Calculated properties

1. rock-salt ZnO (Fm-3m), -3% biaxial strain in the (110) plane: rigid-ion Morse (force field) ΔE vs. the undeformed cell 21.25 meV per atom, half-trace of the in-plane stress tensor (compression negative) -13.13 GPa
2. C14 Be2Cr, -2.4% biaxial strain parallel to (10-10), zero out-of-plane strain: MACE-MPA-0 (machine-learned potential) ΔE vs. the undeformed cell 12.01 meV per atom, half-trace of the in-plane stress tensor (compression negative) -9.276 GPa
3. CdHgTe2 (R3m), -1.5% uniaxial strain along [1-100]: DFT (PBEsol) ΔE vs. the undeformed cell 0.970 meV per atom, uniaxial stress σ (positive in tension) -0.578 GPa
4. HNa (Fm-3m, no. 225), biaxially strained by +2% in the (001) plane: PET-OMat-S (machine-learned potential) ΔE vs. the undeformed cell 1.771 meV per atom, half-trace of the in-plane stress tensor (compression negative) 0.950 GPa
5. Cl3GeI3Tl2 (R3m, no. 160), +3% biaxial strain parallel to (0001), zero out-of-plane strain: rev-vdW-DF2 ΔE vs. the undeformed cell 4.987 meV per atom, half-trace of the in-plane stress tensor (compression negative) 0.858 GPa
6. Ge2Si2TiZr (C2, no. 5), +3% biaxial strain parallel to (001), zero out-of-plane strain: PET-OMat-S (machine-learned potential) ΔE vs. the undeformed cell 21.81 meV per atom, half-trace of the in-plane stress tensor (compression negative) 6.599 GPa
7. KLiO6Ta2 (R3, no. 146), biaxially strained by +0.75% in the (0001) plane: SevenNet-l3i5 (machine-learned potential) (remark: doubtful) ΔE vs. the undeformed cell 0.867 meV per atom, half-trace of the in-plane stress tensor (compression negative) 1.675 GPa
8. Sr (Im-3m, no. 229), +1.6% biaxial strain parallel to (001), zero out-of-plane strain: PET-MAD-S 1.6 (machine-learned potential) ΔE vs. the undeformed cell 2.718 meV per atom, half-trace of the in-plane stress tensor (compression negative) 0.456 GPa